According to B2GP-PLYP-D3(BJ)//ωB97X-D3(BJ), e + InH(OH₂) → H₂O + InH+ + 2e (dissociative ionization, gas phase) (remark: not checked against measurements) has a 0 K thermochemical threshold energy of 8.21 eV.

At the r2SCAN-D4//ωB97X-D3(BJ) level, the gas-phase dissociative ionization e⁻ + TiCpH3 → TiCpH2⁺ (rearranged) + H + 2 e⁻ (remark: not checked against measurements) shows a 0 K thermochemical threshold energy of 8.81 eV.

At the r2SCAN-D4//ωB97X-D3(BJ) level, dissociative electron capture by GaH(NH₂)₂ in the gas phase giving GaH(NH₂) + NH₂⁻ (remark: not checked against measurements) shows a 0 K thermochemical threshold energy of 3.12 eV.

According to PBE0-D3(BJ)//ωB97X-D3(BJ), the gas-phase dissociative electron attachment e⁻ + Ru(EtCp)Me(CO) → Ru(EtCp)(CO) + CH3⁻ (remark: not checked against measurements) has a 0 K thermochemical threshold energy of 2.54 eV.

According to CCSD(T)//ωB97X-D3(BJ), the gas-phase dissociative ionization e⁻ + B(NMe2)2 → B(NMe2) + NMe2⁺ + 2 e⁻ (remark: not checked against measurements; a ground state's spin is unsure; the ion is taken intact, though it has a lower isomer) has a 0 K thermochemical threshold energy of 12.16 eV.

According to CCSD(T)//ωB97X-D3(BJ), dissociative ionization of gas-phase GeFBr₂ by electron impact to give GeFBr⁺ + Br + 2e⁻ (remark: not checked against measurements) has a 0 K thermochemical threshold energy of 11.66 eV.

According to B2GP-PLYP-D3(BJ)//ωB97X-D3(BJ), the gas-phase dissociative electron attachment e⁻ + Ti(NH2)2(NMe2)2 → Ti(NH2)(NMe2)2 + NH2⁻ (remark: not checked against measurements) has a 0 K thermochemical threshold energy of 3.26 eV.

At the CCSD(T)//ωB97X-D3(BJ) level, the gas-phase dissociative ionization e⁻ + BH(OtBu) → B(OtBu)⁺ (as loosely held pieces) + H + 2 e⁻ (remark: not checked against measurements) shows a 0 K thermochemical threshold energy of 10.54 eV.

At the r2SCAN-D4//ωB97X-D3(BJ) level, the gas-phase dissociative ionization e⁻ + SiS → Si⁺ + S + 2 e⁻ (remark: not checked against measurements) shows a 0 K thermochemical threshold energy of 14.54 eV.

At the ωB97M-V//ωB97X-D3(BJ) level, the gas-phase dissociative ionization e⁻ + GeH2(OMe) → GeH(OMe)⁺ + H + 2 e⁻ (remark: not checked against measurements) shows a 0 K thermochemical threshold energy of 10.47 eV.

According to B2GP-PLYP-D3(BJ)//ωB97X-D3(BJ), the gas-phase dissociative electron attachment e⁻ + IrO2I2 → IrO2I⁻ + I (remark: not checked against measurements; spin-contaminated) has a 0 K thermochemical threshold energy of -2.00 eV.

According to r2SCAN-D4//ωB97X-D3(BJ), the gas-phase dissociative electron attachment e⁻ + Ti(NMe2)3 → Ti(NMe2)2⁻ + NMe2 (remark: not checked against measurements) has a 0 K thermochemical threshold energy of 3.22 eV.

According to B2GP-PLYP-D3(BJ)//ωB97X-D3(BJ), the gas-phase ion-pair dissociation e⁻ + RuCl₂ → RuCl⁺ + Cl⁻ + e⁻ (remark: not checked against measurements) has a 0 K thermochemical threshold energy of 8.58 eV.

At the ωB97M-V//ωB97X-D3(BJ) level, the dissociative attachment process e + AlH₃(AsH₃) → H⁻ + AlH₂(AsH₃) in the gas phase (remark: not checked against measurements) shows a 0 K thermochemical threshold energy of 2.92 eV.

At the ωB97M-V//ωB97X-D3(BJ) level, the gas-phase ion-pair dissociation e⁻ + AlClBr₂ → AlClBr⁺ + Br⁻ + e⁻ (remark: not checked against measurements) shows a 0 K thermochemical threshold energy of 8.57 eV.

According to B2GP-PLYP-D3(BJ)//ωB97X-D3(BJ), the gas-phase dissociative electron attachment e⁻ + AlOCl2 → AlCl2⁻ + O (remark: not checked against measurements) has a 0 K thermochemical threshold energy of 2.24 eV.

According to CCSD(T)//ωB97X-D3(BJ), the gas-phase dissociative electron attachment e⁻ + dmap → (CH3)2NCH2CHCH3 + O⁻ (parent molecule: 1-dimethylamino-2-propoxyl radical) (remark: not checked against measurements) has a 0 K thermochemical threshold energy of 2.56 eV.

At the B2GP-PLYP-D3(BJ)//ωB97X-D3(BJ) level, the gas-phase dissociative electron attachment e⁻ + ZrCl2(NMe2)2 → ZrCl2(NMe2)⁻ + NMe2 (remark: not checked against measurements) shows a 0 K thermochemical threshold energy of 3.13 eV.

At the B2GP-PLYP-D3(BJ)//ωB97X-D3(BJ) level, the gas-phase dissociative ionization e⁻ + Si(allyl)F3 → SiF3 + allyl⁺ + 2 e⁻ (remark: not checked against measurements) shows a 0 K thermochemical threshold energy of 11.54 eV.

At the PBE0-D3(BJ)//ωB97X-D3(BJ) level, the gas-phase dissociative ionization e⁻ + P(OEt)2 → P(OEt)⁺ + OEt + 2 e⁻ (remark: not checked against measurements; a structure keeps a stray imaginary mode) shows a 0 K thermochemical threshold energy of 11.22 eV.

At the r2SCAN-D4//ωB97X-D3(BJ) level, the gas-phase dissociative ionization e⁻ + Si(CH2SiMe3)(OMe)3 → Si(OMe)3⁺ + CH2SiMe3 + 2 e⁻ (remark: not checked against measurements) shows a 0 K thermochemical threshold energy of 10.08 eV.

At the CCSD(T)//ωB97X-D3(BJ) level, the gas-phase ion-pair formation e⁻ + VCl2 → VCl⁺ + Cl⁻ + e⁻ (remark: not checked against measurements) shows a 0 K thermochemical threshold energy of 8.81 eV.

According to CCSD(T)//ωB97X-D3(BJ), the gas-phase dissociative electron attachment e⁻ + nBuNH2 → CH3CH2CH2CH2NH + H⁻ (parent molecule: butylamine) (remark: not checked against measurements) has a 0 K thermochemical threshold energy of 3.49 eV.

At the PBE0-D3(BJ)//ωB97X-D3(BJ) level, the gas-phase dissociative ionization e⁻ + BOI → BI⁺ + O + 2 e⁻ (remark: not checked against measurements) shows a 0 K thermochemical threshold energy of 17.55 eV.

According to ωB97M-V//ωB97X-D3(BJ), the gas-phase ion-pair dissociation e⁻ + BH(NH₃) → B(NH₃)⁺ + H⁻ + e⁻ (remark: not checked against measurements; a ground state's spin is unsure) has a 0 K thermochemical threshold energy of 8.68 eV.

At the CCSD(T)//ωB97X-D3(BJ) level, the gas-phase dissociative electron attachment e⁻ + SnMe3(NH2) → SnMe2(NH2) + CH3⁻ (remark: not checked against measurements) shows a 0 K thermochemical threshold energy of 2.85 eV.

According to B2GP-PLYP-D3(BJ)//ωB97X-D3(BJ), the gas-phase dissociative electron attachment e⁻ + Zr(tBu)Cl3 → Zr(tBu)Cl2⁻ (rearranged) + Cl (remark: not checked against measurements; a ground state's spin is unsure) has a 0 K thermochemical threshold energy of 4.32 eV.

According to B2GP-PLYP-D3(BJ)//ωB97X-D3(BJ), the gas-phase dissociative electron attachment e⁻ + CFCl2 → CFCl⁻ + Cl (remark: not checked against measurements) has a 0 K thermochemical threshold energy of 1.46 eV.

According to r2SCAN-D4//ωB97X-D3(BJ), dissociative electron attachment to gas-phase ZrOBr yielding ZrO⁻ + Br (remark: not checked against measurements) has a 0 K thermochemical threshold energy of 3.26 eV.

According to B2GP-PLYP-D3(BJ)//ωB97X-D3(BJ), the gas-phase dissociative ionization e⁻ + MgCp(NHMe) → Mg(NHMe)⁺ + Cp + 2 e⁻ (remark: not checked against measurements) has a 0 K thermochemical threshold energy of 10.59 eV.

At the PBE0-D3(BJ)//ωB97X-D3(BJ) level, the gas-phase dissociative electron attachment e⁻ + SiEtF3 → SiEtF2⁻ + F (remark: not checked against measurements) shows a 0 K thermochemical threshold energy of 5.28 eV.

At the r2SCAN-D4//ωB97X-D3(BJ) level, the gas-phase dissociative ionization e⁻ + SiH2(OtBu) → SiH(OtBu)⁺ + H + 2 e⁻ (remark: not checked against measurements) shows a 0 K thermochemical threshold energy of 10.31 eV.